At the PET-OMat-S (machine-learned potential) level, kappa-Co3AlC (Pm-3m) shows an E_f of -0.25 eV atom⁻¹.